Simulation summary

crystal  symmetry  case  theory  remark  result
Rb2CaMgSb2  P-4m2  -  PET-OMat-S+D3(BJ) (machine-learned potential)  -  formation energy -0.68 eV atom⁻¹
BaRh2Sn  P63/mmc  -3% biaxial strain in the (10-10) plane, other dimensions held  r²SCAN  doubtful  near-Fermi-level density of states (DOS, window half-width ≈ 0.2 eV) 0.457 states/eV per atom
Li3MgRe2Pd18  I4mm  -  GGA-PBEsol  -  volume per atom 14.3 Å3/atom
WNi8  I4/mmm  uniaxial strain ε = -1.2% along [100]  MEAM (force field)  -  strain energy per atom 1.407 meV atom⁻¹; applied uniaxial stress (σ > 0 for tension) -3.405 GPa
Mg6Pd2AlGa  Pmm2  -  DFT-LDA  -  near-Fermi-level density of states (DOS, window half-width ≈ 0.2 eV) 0.364 states/eV per atom
NiCu3Al3  R3m  -  GGA-PBEsol  -  volume per atom 12.8 Å3/atom
RhNi2Cu2Al5  P4mm  -  HSE12s  -  theoretical energy band gap 0.00 eV
MnGaSn  I4/mmm  AFM, alternating (110) planes  MN15-L  -  near-Fermi-level density of states (DOS, window half-width ≈ 0.4 eV) 0.444 states/eV per atom; maximum local spin moment 3.656 Bohr magnetons
TaNb2Co2Al7  Cm  uniaxial strain ε = -1.5% along [010]  r²SCAN  -  volume per atom 14.7 Å3/atom
ordered PtNiGe1.5Si0.5  Pm  -  TPSS  -  near-Fermi-level density of states (DOS, window half-width ≈ 0.2 eV) 0.356 states/eV per atom
Fe2ZrSi2  I4/mmm  -  r²SCAN  doubtful: it includes the strain energy of another functional's geometry  formation energy -0.49 eV atom⁻¹
WTiPt2  Cmmm  -  rSCAN  -  near-Fermi-level density of states (DOS, window half-width ≈ 0.2 eV) 0.575 states/eV per atom; average Fermi velocity 4.705 10⁵ m/s
Pb2SnS2Te  I4/mmm  -  rMS-RPBEl  -  formation energy -0.32 eV atom⁻¹
Ti2Cr2C3  C2/m  -  r²SCAN  -  near-Fermi-level density of states (DOS, window half-width ≈ 0.2 eV) 0.656 states/eV per atom
FrKNaAuTe2  P3m1  -  PET-MAD-S 1.6 (machine-learned potential)  -  elastic constant C44 9.97 GPa; VRH Poisson's ratio 0.273; longitudinal sound velocity v_l (polycrystalline) 2.560 km s⁻¹; shear sound speed (polycrystalline) 1.430 km s⁻¹; θ_D^el 143.4 K
CoPt3Ni2Si3  Imm2  uniaxial strain ε = +1% along [001]  r²SCAN  -  first-shell Ni bond distance (max.) 2.851 angstrom; ⟨ε_⊥⟩ -0.455 %